| Formula | System | Method | Remark | Result |
|---|---|---|---|---|
| gaseous IrBr4 | - | PBE0-D3(BJ) | a ground state's spin is unsure | Ir-Br bond distance, center to ligand 2.335 Å; IAO atomic charge at the Ir center 0.80 e; net atomic charge of the central iridium atom by Bader partitioning 0.80 e |
| gaseous IrBr(CO)3⁺ | doublet, cation of: bromotricarbonyliridium | ωB97X-D3(BJ) | - | d(Ir–Br) 2.375 Å; shortest central atom–ligand distance d(Ir–C) 1.949 Å; maximum Ir–C distance (central atom to ligand) 1.986 Å; smallest ∠(Br–Ir–C) 87 degrees; largest bromine–iridium–carbon bond angle 156 degrees; smallest ∠(C–Ir–C) 93 degrees |
| gaseous IrBr(CO)⁻ | doublet, anion of: bromo(carbonyl)iridium | ωB97X-D3(BJ) | - | d(Ir–Br) 2.468 Å; d(Ir–C) 1.794 Å; ∠Br–Ir–C 180 degrees |